Calculated properties

formula, symmetry, case, functional, result, expt.
Ga4As2Se3, Imm2, -, HSE06, calculated band-gap energy 1.51 eV, -
ZnNa2F4, "Pbca, no. 61", -, HSE06, calculated minimum direct energy gap 6.81 eV, -
Ti16N15, P4/mmm, -, r²SCAN, volume per atom 9.8 Å³ per atom, -
Mo3Ge4Si2, I4/mmm, -, r²SCAN, volume per atom 14.5 Å³ per atom, -
Na4Li2SnO5, I4mm, (301) surface, r²SCAN+rVV10, surface energy γ 1.09 J/m2, -
LiKTe, "P4/nmm, no. 129", -, HSE06, calculated minimum direct energy gap 3.36 eV, -
NbIO6, "R-3, no. 148", -, r²SCAN+rVV10, net spin moment 0.00 Bohr magnetons per atom, -
PaAu3Mg2O6, "P6322, no. 182", -, HSE06, calculated minimum direct energy gap 3.10 eV, -
NbMg2Ac3O9, "P-3c1, no. 165", -, r²SCAN, volume per atom 13.2 Å³ per atom, -
LiInW2O8, C2/c, -, r²SCAN, mass density 7.41 g/cm³; E_hull (compound itself excluded from the hull) -37 meV atom⁻¹; cohesive energy per atom 5.84 eV per atom, density = 7.31 g/cm³ (single crystal)
BiCa2F, "P21/c, no. 14", -, HSE06, calculated band-gap energy 1.56 eV, -
"2H-C (thickness 20 µm, doping 2E15 cm⁻³)", -, -, VASP (PBE), V_BR 4810 V; electron drift velocity v_d at breakdown 1.52 10⁷ cm/s, -